First-principles data

cuprite Cu$_{2}$O, N–H defect pair ($\mathrm{N_{O}}$–$\mathrm{H_{i}}$), charge 0, atom: Cu with 1 N at 1.87 Å and 1 O at 1.88 Å, 1.9 Å from the defect by r2SCAN ΔSCF (remark: such values missed their lab check, which had only other elements) -> ΔBE(Cu 2p) vs. defect-free bulk 0.14 eV, initial-state contribution to the Cu 2p core-level shift relative to the perfect crystal 0.13 eV, final-state term of the Cu 2p CLS (referenced to the defect-free bulk) 0.01 eV